First-principles data

Pt7Ag (Fm-3m)
functional: optB86b-vdW
DOS near E_F (about ±0.4 eV): 1.196 states/eV per atom

Ca2Pd4Ga3Sb (P-4m2, No. 115), neutral Ca-on-Pd antisite (CaPd) (site 1 of 3), cell size N_atoms = 30
functional: SG4
DOS near E_F (about ±0.4 eV): 0.455 states/eV per atom

Na2LiCoH6 (P-3m1, No. 164), neutral O at an interstitial site (O_i), cell size N_atoms = 60
functional: r2SCAN+rVV10
theoretical largest spacing between adjacent energy levels near the Fermi level: 2.240 eV
theoretical highest occupied to lowest unoccupied eigenvalue gap: 2.240 eV

CaLaCuTe3 (P21/m, No. 11)
functional: MACE-MPA-0 (machine-learned potential)
minimum optical phonon frequency ω_min at the Γ point (imaginary modes negative): 26.11 cm⁻¹